Calculated properties

1. amorphous InZnO_x (In/Zn = 1/3), Zn atom (bonded to 4 O; 2.84 Å from the defect) at interstitial H (charge -1; as a hydroxyl; nearest metals In at 2.5 Å, Zn at 2.5 Å, Zn at 2.6 Å, Zn at 2.6 Å and Zn at 2.7 Å): LAK on r2SCAN geometries (remark: such values missed their lab check; a learned potential made the glass; it may ionize in a larger cell; metals trap two of the electrons, and in HSE06 such forms are almost never as stable as charge +1; includes a lasting rearrangement of the glass) quadrupole coupling C_Q of ⁶⁷Zn 18.2 MHz
2. non-crystalline In–Ga–Zn oxide with [In]:[Ga]:[Zn] = 4:2:3, O atom (bonded to 3 In and 1 Zn; 2.92 Å from the defect) at an O vacancy (charge +2; the missing O was bonded to 4 In; nearest metals In at 2.3 Å, In at 2.5 Å, In at 2.6 Å, Zn at 3.2 Å and In at 3.4 Å): HSE06 on r2SCAN geometries (remark: such values missed their lab check; a learned potential made the glass) quadrupole coupling C_Q of ¹⁷O 2.01 MHz
3. reaction MoCp(CO)2(NO)* → Mo(cyclo[CCHCHCHCH])(CO)2(NO)* + H* on Mo(110) precovered with 9.1 CO per nm², slab area 1.75 × 10⁻¹⁴ cm² per cell: harmonic transition-state theory on optB88-vdW//rev-vdW-DF2 (remark: the same calculation in rev-vdW-DF2 missed its lab check on clean surfaces' barriers; the barrier may be too high, as the path starts above the reactants' lowest state; the layer rearranges into a higher form than its reference, and a lower one may exist; any barrier to entering the layer is left out; may be too fast, as any rise to the separated fragments isn't counted) log10 of the reaction probability per collision from the gas (300 °C, if the layer doesn't block it) 0.0
4. a Ga dangling bond (backed by two As and one O) near the interface of Al2O3 on cation-terminated In0.5Ga0.5As(001), 0.5 Å into the In0.5Ga0.5As from interface 1, the upper cation-terminated (001) face of In0.5Ga0.5As against Al2O3, total charge 0, reaction: Ga-H + HCl → Ga-Cl + H2: RPBE (remark: one path at one site in one model; not checked against measurements) reaction energy from separated reactants to separated products -0.61 eV
5. unsupported (001) nanosheet comprising 6 cationic layers of m-HfO2 (P21/c), 2×1 cell, bare, 2 Sc on Hf sites and 1 O vacancy per 53 Å² cell, dopants in the middle layers: r2SCAN on r2SCAN+rVV10 geometries (remark: not checked against measurements) solution energy (taking up bixbyite Sc2O3 and giving off monoclinic HfO2) 0.772 eV per Sc, magnitude of the change on doping in the vacuum-level step 0.48 eV
6. solid Cr(C6H5F)(CO)3 (C6H5F has SMILES Fc1ccccc1), molecular crystal, sp. gr. P21/c, Z(primitive) = 4: r2SCAN-D4//rev-vdW-DF2 (remark: the same calculation in rev-vdW-DF2 missed its lab check on differences between like compounds) static sublimation energy (no vibrations) 99.6 kJ/mol, sublimation enthalpy at 298 K 93.5 kJ/mol, D4 dispersion part of the static sublimation energy 47.8 kJ/mol
7. non-crystalline In–Ga–Zn oxide with [In]:[Ga]:[Zn] = 1:2:1, O atom (bonded to 3 Ga; 3.76 Å from the defect) at interstitial H (charge -1; as a hydroxyl; nearest metals In at 2.7 Å, In at 2.9 Å, Ga at 3.1 Å, Ga at 3.2 Å and In at 3.2 Å): r²SCAN (remark: not checked against measurements; a learned potential made the glass; metals trap two of the electrons, and in HSE06 such forms are almost never as stable as charge +1; includes a lasting rearrangement of the glass; without the cell's charged background, about 0.2 eV higher per unit of positive charge; with the core hole its sign may differ) initial-state O 1s binding-energy shift (relative to its element's mean in the defect-free film) 0.38 eV, initial-state O 1s binding-energy shift (relative to the same atom without the defect) 0.02 eV
8. 2H-WSe2 (P63/mmc), O on Se's site next to P on Se's site, 2H polytype, at the measured lattice, charge -1, C3v symmetry, local vibrational mode: the 3rd highest of 5: r²SCAN isotope shift of the harmonic wavenumber (¹⁸O in place of ¹⁶O at the defect's O) -1.3 cm-1
9. bare GaAs(110) surface, F atom (in F3S, which has no bond to the surface; bonded to S; F-S 1.57 Å; one of 2 alike) of reacted SF6 (split into F3S (with no bond to the surface) and 3 × F (on Ga)), surface coverage 0.74 nm⁻²: r2SCAN on r2SCAN+rVV10 geometries (remark: other products may be lower) Bader charge of F (ground state) -0.67 e
10. (10-10) surface of β-Si3N4 bearing 4.5 NH2 and 4.5 NH per square nanometer, band of the wag of NH2 bonded to Si (the higher in wavenumber of 2 such; one mode per cell) at the reacting site after the step N-H* + HfCl4 → N-HfCl3* + HCl, computational cell 1.3 nm² in area: r2SCAN+rVV10 (remark: such values missed their lab check in r2SCAN+rVV10; the product may have lower forms) harmonic wavenumber 767 cm-1
11. W (Pm-3n), A15 structure, in tension along [110], other stresses relaxed: r²SCAN (remark: not checked against measurements; approximate; only a few wavevectors were tested) true stress at the first instability (by a soft phonon) 34.5 GPa, engineering tensile strain at the first instability 16.0 %
12. rock salt Al0.67Sc0.33N with Ca on 2.08% of the cation sites and Si on 2.08% of the cation sites, stress-free, one quasi-random Al30Sc16SiCaN48 cell: r2SCAN+rVV10 (remark: this method missed its lab check) energy relative to the wurtzite phase 126.7 meV per formula unit
13. hexagonal zirconium (P63/mmc), vacancy-mediated migration of Li, Zr-site substitutional–vacancy pair, vacancy also on the Zr site: optB86b-vdW on r2SCAN geometries (remark: the same calculation in r2SCAN missed its lab check on differences between solutes) activation energy of diffusion with equilibrium vacancies 2.65 eV, activation energy of diffusion at a fixed vacancy concentration 0.48 eV
14. hexagonal palladium silicide (P-62m), substitutional Sc impurity at the Si site, lowest of the nonequivalent sites, elemental-reference or zero-vacancy-energy bounds for the rich limits, equilibrium with other compounds disregarded: optB86b-vdW on r2SCAN geometries (remark: not checked against measurements) solution energy (Pd-rich, Sc from bulk Sc) -2.30 eV, solution energy (Si-rich, Sc from bulk Sc) -0.28 eV
15. H/Ge(100)-(2×1) with H-Ge-Ge-H dimers, etch step Br2(g) → Br (on a further H) + Br (on the site's own Ge and its neighbour Ge), with the surface's Ge-Ge (the named bond) and Ge-H parted, which frees HBr (the first reaction of Br2 near the Ge-Ge dimer bond of (*Ge)2(*GeH)GeBr), simulation box with 1.28 nm² in-plane area: RPBE//r2SCAN+rVV10 (remark: r2SCAN+rVV10 missed its lab check on barriers; another bond may react more easily) activation barrier (from the adsorbed state) 0.51 eV, transition-state energy (relative to the separated reactants) 0.48 eV, reverse barrier 1.10 eV
16. the reaction Ir(acac)(CO)2* → Ir(acac)(CO)* + CO* on Ir(211) precovered with 2.2 Si per nm², 1.82 nm² cell, acac: acetylacetonate: harmonic transition-state theory on optB88-vdW//rev-vdW-DF2 (remark: the same calculation in rev-vdW-DF2 missed its lab check on clean surfaces' barriers; may be too fast, as any rise to the separated fragments isn't counted) log10 of the forward rate constant in s⁻¹ (200 °C) 12.5, log10 of the forward rate constant in s⁻¹ (300 °C) 12.7, log10 of the forward rate constant in s⁻¹ (400 °C) 12.8, log10 of the reaction probability per collision from the gas (300 °C) 0.0
17. aqueous [Fe(C7H6N2)(H2O)5]³⁺ ion, octahedral, sextet, ligand bound by 1 ring N, protonated at ring N; ligand, in any protonation state: benzimidazole: B3LYP-D4/C-PCM with no outer waters bond length from Fe to the ligand's ring N 2.017 Å, shortest bond length from Fe to water 2.050 Å, longest bond length from Fe to water 2.097 Å
18. single Si vacancy in the near-interface region of HfSiO4 on (001)-oriented Si, 0.4 Å into the Si from interface 1, the upper (001) face of Si against HfSiO4, at a site bonded to 2 O + 2 Si: HSE (remark: one site in one model; a metastable level; includes a wider rearrangement of the stack; not converged with the cell's size; this method missed its lab check) vertical level above valence band of Si (charge -1 to -2) 1.27 eV, relaxation energy after the vertical transition (charge -1 to -2) 0.41 eV, vertical level above valence band of Si (charge -2 to -1) 0.51 eV, relaxation energy after the vertical transition (charge -2 to -1) 0.35 eV, mass-weighted displacement ΔQ between the charge states (-1/-2) 7.1 amu^½ Å
19. monoclinic HfO2 (P21/c), Si on Hf's site next to Sn on Hf's site, charge +1, spin 1/2, about C1 symmetry, nucleus: O with 4 Hf at 2.14 to 2.31 Å, 2.48 Å from the atom with the most spin: DD-PBE0 on HSE06 geometries isotropic ¹⁷O hyperfine coupling a -15.1 MHz, axial ¹⁷O hyperfine coupling b (A∥ = a + 2b) -7.88 MHz, quadrupole coupling eQVzz/h of ¹⁷O -0.81 MHz, net spin on the atom (in its Voronoi cell) 0.044 electrons
20. homogeneous gas-phase silylation step HfI4 + SiH2Cl2 → Hf(SiHCl2)I3 + HI: CCSD(T)//ωB97X-D3(BJ) (remark: not checked against measurements; an atom bridges the metal and another atom in the product) reaction enthalpy at 298 K 182.1 kJ/mol
21. product complex of the gas-phase silylation Co(tmeda)Cl2 + SiH2Cl2 → Co(SiHCl2)(tmeda)Cl + HCl, quartet; tmeda: tetramethylethylenediamine: PBE0-D3(BJ)//ωB97X-D3(BJ) (remark: not checked against measurements) enthalpy at 298 K relative to the separated reactants 68.0 kJ/mol
22. clean Co(0001), surface Co atom (bonded to 9 Co, and to Cl and Zr of the adsorbate; 0.1 Å above the adsorbate-free surface's top heavy atom; one of 2 alike) beside intact adsorbed ZrCl4, surface coverage 1.19 nm⁻²: PBEsol ΔSCF on r2SCAN+rVV10 geometries (remark: its lab check passed, but had no case like this; about the mean of a spin-split line) core-level Co 2p3/2 binding-energy shift (relative to the substrate's own line) -0.17 eV
23. hexagonal rhenium (P63/mmc), (10-10)[-12-10] shear loading, all other σij = 0: r²SCAN (remark: not checked against measurements; in r2SCAN the structure is unstable, or nearly so, even before it's strained; earlier instabilities weren't tested) engineering shear strain at the peak stress 14 %
24. SiHI2–H bond-breaking step SiH2I2* → SiHI2* + H* on Si-terminated Mo3Si(110) with 3.7 N(CH3)2 nm⁻² preadsorbed, slab area 1.35 × 10⁻¹⁴ cm² per cell: harmonic transition-state theory on r2SCAN+rVV10//rev-vdW-DF2 (remark: the same calculation in rev-vdW-DF2 missed its lab check on clean surfaces' barriers; the layer rearranges into a higher form than its reference, and a lower one may exist; the search may have missed a lower arrangement of the layer; any barrier to entering the layer is left out) log10 of the reaction probability per collision from the gas (300 °C, if the layer doesn't block it) 0.0